Task: estimate the DFT (PBE) result for ordered Sb4Te1.5Se1.5 (C2/m, no. 12).
Answer: mean distance from Sb to its 3 nearest neighbours 2.934 Å